First-principles data

- MgO, substitutional Nb on the Mg site, net spin 1 μB at charge +2 and 2 μB at charge +1: HSE ε(2+/+) − Ev 3.64 eV, Ec − ε(2+/+) 2.90 eV
- O3PbZr (space group No. 55), substitutional S on the O site, on the 4f site with 2 Zr neighbours at a mean 2.05 Å: r²SCAN with HSE06 band edges (remark: a charge may not be stable; a lower state may be missing; the host's gap is unsure; the carriers probably lie mostly on the host's atoms) ε(0/2−) − Ev 3.72 eV, Ec − ε(0/2−) 0.14 eV
- GaAl3P4 (space group P-43m), interstitial B, an ordered alloy: DD-RSH-CAM (remark: a lower state may be missing; a charge may not be stable; this method missed its lab check) ε(+/0) − Ev 1.84 eV, Ec − ε(+/0) 0.62 eV, ε(0/−) − Ev 1.93 eV, Ec − ε(0/−) 0.53 eV
- greenockite (CdS), substitutional Ir on the Cd site: DD-RSH-CAM (remark: spin-orbit coupling matters here, and is left out; less sure for a partly filled d or f shell) ε(2+/+) − Ev 0.62 eV, Ec − ε(2+/+) 2.19 eV, ε(+/0) − Ev 1.12 eV, Ec − ε(+/0) 1.69 eV
- WO3 (space group P21/c), interstitial Mn: HSE (remark: a lower state may be missing; a less sure level; less sure for a partly filled d or f shell; an unsure finite-size correction; the host's gap is unsure; this method missed its lab check) ε(7+/4+) − Ev 0.62 eV, Ec − ε(7+/4+) 2.55 eV
- ordered Ga0.5Al0.5Sb (space group No. 115), substitutional Ta on the Ga site, an ordered alloy: HSE (remark: spin-orbit coupling matters here, and is left out; less sure for a partly filled d or f shell) ε(+/0) − Ev 0.21 eV, Ec − ε(+/0) 0.89 eV
- monoclinic Ga2O3, substitutional Be on the Ga site, on the Ga site with 4 O neighbours at a mean 1.84 Å, net spin 2 μB at charge +1 and 1 μB at charge 0: r²SCAN (remark: the same atoms are lower as another defect; one charge would lose its carrier to a band; this method missed its lab check) ε(+/0) − Ev -0.10 eV, Ec − ε(+/0) 3.12 eV
- rutile GeO2 (space group No. 136), substitutional Mo on the Ge site, net spin 1 μB at charge +1 and 2 μB at charge 0: HISS (remark: this method missed its lab check) ε(+/0) − Ev 2.78 eV, Ec − ε(+/0) 2.26 eV